Simulation summary

crystal	case	theory	remark	result
amorphous oxide with a metal composition of In:Ga:Zn = 2:3:1	O atom (bonded to 1 In, 1 Ga and 2 Zn at 1.94 to 2.27 Å), defect-free quenched configuration #6	r2SCAN	such values missed their lab check; a learned potential made the glass; the sign means little, as η is near 1	C_Q(¹⁷O) 1.69 MHz; quadrupolar asymmetry 0.99
amorphous oxide with a metal composition of In:Ga:Zn = 1:3:6	O atom (bonded to 1 In and 2 Zn at 1.92 to 2.07 Å), defect-free quenched configuration #7	HSE06 on r2SCAN geometries	such values missed their lab check; a learned potential made the glass	C_Q(¹⁷O) 4.08 MHz
amorphous In-Ga-Zn oxide (In:Ga:Zn = 1:1:2)	O atom (bonded to 1 Ga and 2 Zn; 3.43 Å from the defect) at an O vacancy with one H 4.3 Å away (charge -1; as H on metal; the missing O was bonded to 2 In and 2 Zn; the metals nearest to the vacant site are In at 1.7 Å, Zn at 1.9 Å, Zn at 2.0 Å, Zn at 2.6 Å and Zn at 3.3 Å)	r2SCAN	such values missed their lab check; a learned potential made the glass; it may ionize in a larger cell; metals trap two of the electrons, and in HSE06 such forms are almost never as stable as charge +1; includes a lasting rearrangement of the glass	C_Q(¹⁷O) 4.17 MHz; quadrupolar asymmetry 0.57
a-InGaZnO4 cooled at a rate of 270 × 10¹² K/s	O atom (bonded to 3 In; 3.22 Å from the defect) at an O vacancy with one H 4.6 Å away (charge +1; as H on metal; the missing O was bonded to 1 In and 3 Zn; the metals nearest to the vacant site are Zn at 1.9 Å, Zn at 2.3 Å, In at 2.6 Å, Zn at 2.9 Å and Ga at 3.2 Å)	LAK on r2SCAN geometries	such values missed their lab check; a learned potential made the glass; includes a lasting rearrangement of the glass	C_Q(¹⁷O) 5.04 MHz
amorphous oxide of Ga and Zn in the atomic ratio 1:2	O atom (bonded to 3 Zn at 1.83 to 1.97 Å), defect-free quenched configuration #4	r2SCAN	such values missed their lab check; a learned potential made the glass	C_Q(¹⁷O) 5.18 MHz; quadrupolar asymmetry 0.88
amorphous oxide of In and Zn in the atomic ratio 1:3	O atom (bonded to 1 In and 3 Zn; 3.22 Å from the defect) at an O vacancy holding one H (charge -1; as H on metal; the missing O was bonded to 1 In and 3 Zn; nearest metals In at 1.7 Å, Zn at 1.9 Å, Zn at 2.0 Å, Zn at 2.2 Å and Zn at 3.1 Å)	LAK on r2SCAN geometries	such values missed their lab check; a learned potential made the glass; it may ionize in a larger cell; metals trap two of the electrons, and in HSE06 such forms are almost never as stable as charge +1	C_Q(¹⁷O) 2.82 MHz
amorphous In-Ga-Zn oxide (In:Ga:Zn = 5:1:6)	O atom (bonded to 1 In and 3 Zn; 3.09 Å from the defect) at interstitial H (charge -1; as a hydroxyl; nearest metals Zn at 2.3 Å, In at 2.5 Å, Ga at 2.8 Å, In at 3.0 Å and Zn at 3.2 Å)	HSE06 on r2SCAN geometries	such values missed their lab check; a learned potential made the glass; it may ionize in a larger cell; metals trap two of the electrons, and in HSE06 such forms are almost never as stable as charge +1; includes a lasting rearrangement of the glass	C_Q(¹⁷O) 2.55 MHz
amorphous oxide with a metal composition of In:Ga:Zn = 3:2:1	O atom (bonded to 2 In and 2 Ga; to 1 In and 2 Ga without the defect; 2.62 Å from the defect) at an O vacancy holding two H (charge 0; as two H on metals; the missing O was bonded to 2 In and 2 Ga; nearest metals Ga at 1.6 Å, Ga at 1.9 Å, In at 2.9 Å, In at 3.4 Å and In at 3.5 Å)	LAK on r2SCAN geometries	such values missed their lab check; a learned potential made the glass; includes a lasting rearrangement of the glass	C_Q(¹⁷O) -3.21 MHz